First-principles data

yttrium tungsten oxide YWO4 [C2, No. 5]
functional: r2SCAN+U
bulk over shear modulus: 2.17
longitudinal sound speed: 5.88 km/s
transverse sound speed: 3.14 km/s
mean sound speed: 3.51 km/s
Debye temperature: 454 K
minimum lattice thermal conductivity: 1.3 W/(m K)

Hf2Ti3In3 [Immm]
functional: DFT (r2SCAN)
remark: metallic, and in good metals electrons carry most of the heat
bulk over shear modulus: 1.89
longitudinal sound speed: 4.46 km/s
transverse sound speed: 2.49 km/s
mean sound speed: 2.77 km/s
Debye temperature: 304 K
minimum lattice thermal conductivity: 0.71 W/(m K)